Formula; System; Functional; Remark; Change in s-orbital occupation in the atomic sphere relative to the same atom in the defect-free structure
a-InGaZnO₄ (cooling rate 270 K/ps); "Zn atom (with a share of the trapped electrons; neighbours O at 1.97, 2.13 and 2.17 Å; nearest metal In at 2.63 Å; 1.83 Å from the defect) at an O vacancy holding one H (charge -1; as H on metal; the missing O was bonded to 2 In, 1 Ga and 1 Zn; nearest metals Zn at 1.8 Å, In at 1.8 Å, Ga at 1.9 Å, In at 2.7 Å and Ga at 3.3 Å)"; r²SCAN; "a learned potential made the glass; it may ionize in a larger cell; metals trap two of the electrons, and in HSE06 such forms are almost never as stable as charge +1; includes a lasting rearrangement of the glass"; 0.07